USbAsO$_6$, sheet, +1% biaxial strain in its plane | PET-OMat-S (machine-learned potential) | E(ε) − E(0) 1.138 meV/atom | average in-plane stress σ$_{2D}$ (+ tensile, − compressive) 0.593 N/m
Hf3ZrSe8 in R-3m | DFT (LDA) | threshold energy for strong absorption (10 per micrometer) 1.409 eV | reflectance R at λ = 589 nm 55.12 % | index of refraction at 589 nm 2.742 | extinction coefficient κ (λ = 589 nm) 3.230 | index of refraction at 193 nm 1.847 | extinction coefficient κ (λ = 193 nm) 2.067
Cu$_4$Se in P-42$_1$c | DFT-PBEsol | density of states within about 0.4 eV of the Fermi energy 0.242 states/eV per atom
C$_{12}$H$_4$F$_4$Cl$_2$O$_2$ in P-1 | rVV10 | computed minimum direct band gap 1.339 eV
Fe$_4$Pt$_3$Pd in Pmmm | v2-sregTM | density of states within about 0.2 eV of the Fermi energy 0.665 states/eV per atom | DOS spin polarization near E$_F$ -47.56 % | maximum local spin moment 3.045 μ_B
CaFeSi$_2$ in Cmcm | PET-OMat-S (machine-learned potential) | minimum optical phonon frequency ω$_{min}$ at the Γ point (imaginary modes negative) -174.9 1/cm
Li3AcBi2 in P-3m1 | DFT-PBEsol | atomic volume 25 A^3/atom
Zr2VS4Te2 in Cm | r2SCAN+D3(BJ) | magnetic moment 0.1 μ_B/atom
C$_2$N$_2$Te$_3$ in Pnma | r2SCAN0 | computed E$_{gap}$ 3.1 eV
Ga$_3$Al$_2$As$_4$Sb in Cm, on the lattice of Ga3Al2P4Sb | DFT-r2SCAN | hole eff. mass (directional harmonic avg.) 0.215 m_e
Cs2H2SSe in P-1 | MGGAC (remark: doubtful) | electron band mass 0.58 m_e
Ti$_7$CoCu$_8$ in Pmm2 | DFT-PBEsol | formation energy -0.1 eV/atom
cinnabar-type mercury selenide | r2SCAN+D3(BJ) | a 4.320 Å | c 9.813 Å | density ρ 8.783 g/cc; vs measured: HgSe (cubic, F-43m): density = 8.26 g/cm³
Mg$_2$Pb$_2$SSe$_3$ in P3m1 | GLLB-SC | electron band mass 0.71 m_e
In$_2$VF$_6$ in C2/m, spins ferromagnetic | PBE0 | maximum local spin moment 1.011 μ_B
calcium magnesium oxide (CaMgO$_2$) in Pmmn | HSE06+BSE | E$_B$ of the lowest-lying direct exciton 0.677 eV | 589 nm refractive index with excitonic contributions included 1.913
ThSi2-type YSi2 in I41/amd, +1% biaxial strain in the (110) plane | SevenNet-l3i5 (machine-learned potential) | E(ε) − E(0) 1.506 meV/atom | half-trace of the in-plane stress tensor (compression negative) 1.238 GPa
In$_4$GaP$_5$ in I-4 | DFT-PBEsol | formation energy -0.2 eV/atom
BaRhO$_6$I in P312, at 10 GPa | r2SCAN+rVV10 | atomic volume 14 A^3/atom
Sr$_4$ZnSi$_3$ in Pmm2 | DFT-PBEsol | density of states within about 0.2 eV of the Fermi energy 0.490 states/eV per atom
BaSr$_2$CaMg$_4$Co$_4$Sn$_8$ in I4/mmm | DFT-PBEsol | formation energy -0.3 eV/atom
Mg$_3$Y$_3$CuSi$_2$ in P-62m | PET-MAD-S 1.6 (machine-learned potential) | minimum optical phonon frequency ω$_{min}$ at the Γ point (imaginary modes negative) 124.7 1/cm
Ba$_3$Cd$_4$Ge$_2$ in C2/m | DFT-r2SCAN | atomic volume 32 A^3/atom
Ti3Pt12Cu in P4/mmm, on the lattice of Mn3Pt12Cu | DFT-r2SCAN | density of states within about 0.4 eV of the Fermi energy 0.556 states/eV per atom | modulus of rigidity (Hill average) 106.2 GPa | E$_{VRH}$ 280.6 GPa | C$_{11}$ 370.9 GPa | C$_{12}$ 209.3 GPa | C$_{13}$ 206.1 GPa